A Cr substitutional on Nb in KNbO3 in P4mm (x_Cr = 25%) was studied in r²SCAN, where its net spin moment of the cell equals 1 μB and its largest spin moment on one atom equals 1.069 μB. Zr5C2N3 in I4/mmm was studied in GGA-PBEsol, where its lowest optical phonon at the zone centre (negative if imaginary) equals 120.8 cm⁻¹. A film, in (110) orientation, of RuNi2Cu2Al5 (thickness t ≈ 8 Å (ordered-cell indices), Ti substitution at the outermost Al sites) was studied in HSE12s, where its density of states within about 0.2 eV of the Fermi level equals 0.367 states/eV per atom. Within PET-OMAD-S (machine-learned potential), Ag7Zn2Ga2 in Imm2 (remark: doubtful: it relaxed to a cell whose proportions differ from the given one's by over 8%) is found to have a volume of 16.3 Å³ per atom. Neutral O at an interstitial site in MnSn4 in Fmmm (30-atom supercell) was studied in DFT-LDA, where its density of states within about 0.4 eV of the Fermi level equals 0.708 states/eV per atom, its spin polarisation near the Fermi level equals -0.15 %, its net spin moment of the cell equals 0.128 μB and its largest spin moment on one atom equals 2.668 μB. Within GGA-PBEsol, a Mn substitutional on Ru in CaRuRhC2 in I-4m2 (1 out of 5) is found to have a density of states within about 0.4 eV of the Fermi level of 0.370 states/eV per atom. The (100) surface of Cd5S2Se3 in Imm2 (4.2 Å film) was studied in BEEF-vdW, where its calculated smallest direct gap equals 1.956 eV. A neutral Rb vacancy in CsRbCdHgSb2 in P3m1 (24-atom cell) was studied in AM05 (remark: doubtful), where its net spin moment of the cell equals 0.001 μB and its largest spin moment on one atom equals 0.000 μB. Within r²SCAN, TlHgInBr5Cl in P1 is found to have a density of 5.095 g/cm³, a mean distance to the nearest neighbour of 2.665 Å, a lattice constant a of 6.815 Å, a lattice constant b of 7.103 Å, a lattice constant c of 7.272 Å and a mean distance from Cl to its 2 nearest neighbours of 2.729 Å. Within HSE, a (010) slab of TiTaMo3 in Fmm2 (9.1 Å thick film) is found to have a calculated band gap of 0.00 eV. Within DD-r2SCANH, the neutral Te vacancy (site 2 of 3) in Cd4SeTe3 in Pc (32-atom supercell) (remark: doubtful: the step to a band edge, which was taken from another method's bands, may not hold here) is found to have a calculated widest gap near the Fermi level of 2.031 eV and a calculated gap between filled and empty levels of 2.031 eV. Within r2SCAN+rVV10, a neutral Hf-on-Pd antisite in Hf2PdNi3Al2 in P3m1 (32-atom supercell) is found to have a density of states within about 0.4 eV of the Fermi level of 0.492 states/eV per atom. Within MS1, Ge substituting for Sn in Ag2FeSnS4 in Fmm2 (1 in 4) is found to have a net spin moment of the cell of 0.000 μB and a largest spin moment on one atom of 3.244 μB. MgS in Cmc21 was studied in GW (G0W0 from r2SCAN), where its calculated band gap equals 5.33 eV. The neutral In vacancy in Cu6InSi in Pmm2 (32-atom supercell) was studied in HSE, where its density of states within about 0.4 eV of the Fermi level equals 0.242 states/eV per atom. Within r2SCAN+SOC, the (100) surface of LaYS3 in P21/m (15.6 Å film) (remark: doubtful: it includes the strain energy of another functional's geometry) is found to have a surface energy of 0.58 J/m². A Bi substitutional on Fe in FeIr3 in Pm-3m (1 out of 8) was studied in r²SCAN (remark: doubtful), where its substitution energy equals 2.64 eV. Within r²SCAN, a Cl substitutional on S (2-fold site) in PdGeS2Se in C2/m (1 out of 12) is found to have a calculated widest gap near the Fermi level of 1.228 eV and a calculated gap between filled and empty levels of 0.000 eV. A 2D slab of HfPt3S8 in C2/m (2L) was studied in rVV10 (remark: doubtful), where its hole mass (harmonic mean over directions) equals 1.192 m_e. Tl2MnBr4Cl2 in I4/mmm was studied in r²SCAN (remark: doubtful: the cell and its end members may not have kept one structure), where its energy of mixing from Tl2MnBr6 and Tl2MnCl6 in the Fm-3m structure equals 0.037 meV/atom. A film, in (0001) orientation, of CoNi3Cu2 (around 12 angstroms thick, outermost nickel swapped out for palladium) was studied in HSE (remark: doubtful: the run may have ended in a false, metastable or unconverged electronic or spin state), where its net magnetic moment equals 0.56 μB per atom. Within HISS, a film, in (001) orientation, of CaSn2Te3 (~13 Å thick ({110} of the parent cubic lattice), outermost Te replaced by S) is found to have an ionization potential of 5.45 eV. A Ga substitutional on Pb in CsPbBr3 in R-3c (1 out of 6) was studied in MACE-MPA-0 (machine-learned potential), where its substitution energy equals 0.93 eV. A Te substitutional on In in CuAu-type CuInS2 (1 out of 8) was studied in r2SCAN+D3(BJ), where its net spin moment of the cell equals 1 μB and its largest spin moment on one atom equals 0.227 μB.